Calculated properties

Within r²SCAN, a Ga atom (bonded to 4 O; 3.20 Å from the defect) at an O vacancy holding one H (charge +1; as H on metal; the missing O was bonded to 2 In and 1 Ga; nearest metals In at 2.0 Å, Ga at 2.0 Å, In at 2.1 Å, Ga at 3.2 Å and Zn at 3.6 Å) in amorphous In-Ga-Zn oxide (In:Ga:Zn = 2:1:2) (remark: such values missed their lab check; a learned potential made the glass; includes a lasting rearrangement of the glass) is found to have a quadrupole coupling C_Q of ⁷¹Ga of 31.0 MHz and a field-gradient asymmetry η of 0.41.

A Ga atom (bonded to 4 O; 2.99 Å from the defect) at interstitial H (charge -1; as H on metal; nearest metals Ga at 1.6 Å, Ga at 2.5 Å, Ga at 3.0 Å, Ga at 3.2 Å and Ga at 3.3 Å) in amorphous Ga2O3 was studied in HSE06 on r2SCAN geometries (remark: such values missed their lab check; a learned potential made the glass; usually not the lowest form at this charge; includes a lasting rearrangement of the glass), where its quadrupole coupling C_Q of ⁷¹Ga equals 13.4 MHz.

Within r²SCAN, a Ga atom (bonded to 5 O; 3.61 Å from the defect) at an O vacancy holding one H (charge -1; as H on metal; the missing O was bonded to 2 Ga and 2 Zn; nearest metals Zn at 1.6 Å, Ga at 1.8 Å, Ga at 2.1 Å, Zn at 2.2 Å and Ga at 3.2 Å) in amorphous Ga-Zn-O with Ga:Zn = 5:1 (remark: such values missed their lab check; a learned potential made the glass; metals trap two of the electrons) is found to have a quadrupole coupling C_Q of ⁷¹Ga of 20.0 MHz and a field-gradient asymmetry η of 0.74.

Within r²SCAN, a Ga atom (bonded to 4 O; 3.84 Å from the defect) at an O vacancy holding one H (charge -1; as H on metal; the missing O was bonded to 1 In and 2 Ga; nearest metals Ga at 1.7 Å, Ga at 1.9 Å, In at 1.9 Å, In at 3.2 Å and In at 3.3 Å) in amorphous In-Ga-O with In:Ga = 2:1 (remark: such values missed their lab check; a learned potential made the glass; it may ionize in a larger cell; metals trap two of the electrons, and in HSE06 such forms are almost never as stable as charge +1) is found to have a quadrupole coupling C_Q of ⁷¹Ga of 30.7 MHz and a field-gradient asymmetry η of 0.54.